Simulation summary

Hf2Ni5N (Cmcm) | r²SCAN (remark: the magnetic order is undecided) | maximum on-site magnetic moment 0.57 Bohr magnetons | magnetic polarization J 0.13 T | magnitude of the spin polarization at the Fermi level 33 % | E(lowest non-FM order) − E(FM) 0.0 meV per magnetic atom
HfPtIn (F-43m) | r²SCAN (remark: the magnetic order is undecided) | maximum on-site magnetic moment 0.14 Bohr magnetons | magnetic polarization J 0.08 T | magnitude of the spin polarization at the Fermi level 26 %
Mn3InC (Pm-3m) | r²SCAN (remark: the magnetic order is undecided) | maximum on-site magnetic moment 3.19 Bohr magnetons | magnetic polarization J 0.00 T | magnitude of the spin polarization at the Fermi level 0.00 % | E(lowest non-FM order) − E(FM) -1 meV per magnetic atom
Ac8Ru4O19 (P-4) | PBEsol | maximum on-site magnetic moment 1.58 Bohr magnetons | magnetic polarization J 0.00 T | E(lowest non-FM order) − E(FM) -49 meV per magnetic atom
Ti3PbN (Pm-3m) | r²SCAN | maximum on-site magnetic moment 0.64 Bohr magnetons | magnetic polarization J 0.48 T | magnitude of the spin polarization at the Fermi level 22 % | E(lowest non-FM order) − E(FM) 7 meV per magnetic atom
Ti3C (P42/mnm) | r²SCAN (remark: the magnetic order is undecided) | maximum on-site magnetic moment 0.14 Bohr magnetons | magnetic polarization J 0.13 T | magnitude of the spin polarization at the Fermi level 11 % | E(lowest non-FM order) − E(FM) 3.7 meV per magnetic atom
LiCuPO4 (Pnma) | HSE06 | maximum on-site magnetic moment 0.80 Bohr magnetons | magnetic polarization J 0.00 T | E(lowest non-FM order) − E(FM) -5 meV per magnetic atom
Fe3SnSi (P4/nmm) | r²SCAN (remark: the magnetic order is undecided) | maximum on-site magnetic moment 2.74 Bohr magnetons | magnetic polarization J 1.01 T | magnitude of the spin polarization at the Fermi level 27 %